Calculated properties

At the GGA-PBEsol level, AuCuSbBi (space group #156) shows a calculated density of 11.21 g/cm3, a nearest-neighbor distance averaged over all atoms of 2.693 Å, a cell parameter a of 4.380 Å, a lattice parameter c of 5.271 Å and a mean bond length between the Sb site and its 6 nearest neighbours of 2.841 Å.

In experiments on Zn (hcp, P63/mmc), the density is 7.12 g/cm³ (293 K). At the GGA-PBEsol level, zinc (space group #69) shows a calculated density of 7.441 g/cm3, a nearest-neighbor distance averaged over all atoms of 2.577 Å, a cell parameter a of 2.577 Å, a b-axis lattice constant of 4.518 Å, a lattice parameter c of 5.014 Å and a mean bond length between the Zn site and its 8 nearest neighbours of 2.649 Å.

According to PBE+D3(BJ), AlBAs2 (space group #187) has a calculated density of 3.099 g/cm3, a nearest-neighbor distance averaged over all atoms of 2.186 Å, a cell parameter a of 3.787 Å, a lattice parameter c of 8.095 Å and a mean bond length between the As site and its 3 nearest neighbours of 2.186 Å.

According to GGA-PBE, HfTaSi2 (space group Cmmm) has a calculated density of 10.29 g/cm3, a nearest-neighbor distance averaged over all atoms of 2.641 Å, a cell parameter a of 3.722 Å, a b-axis lattice constant of 4.739 Å, a lattice parameter c of 7.607 Å and a mean bond length between the Ta site and its 12 nearest neighbours of 2.879 Å.